Computed values

HSE gives monoclinic Li2HfO3 (space group No. 15) a calculated band gap of 6.02 eV.

HSE gives orthorhombic Mg3V2O8 (space group No. 64) a calculated band gap of 5.10 eV. Experiment gives it an optical gap of 3.85 eV (fundamental absorption boundary, optical absorption).